Computed values

Formula & System & Theory & Remark & Change in the ferromagnetic slab's spin moment on coating [μB per molecule] \\
\hline
bare Ni(111) surface & ordered monolayer of the thiol C11H22S (R-SH → RS* + ½ H2, R = undec-10-enyl), molecular coverage 3.85 nm⁻², 1 per periodic cell & optB88-vdW on rev-vdW-DF2 geometries & not checked against measurements; uncertain by about 0.2 μB & -0.3 \\
bare Co(0001) & ordered monolayer of the carboxylic acid C13H23F3O2 (R-COOH → RCOO* + ½ H2, R = 12,12,12-trifluorododecyl), 4.76 molecules per nm², 1 per cell & rev-vdW-DF2 & not checked against measurements; uncertain by about 0.2 μB & -0.1 \\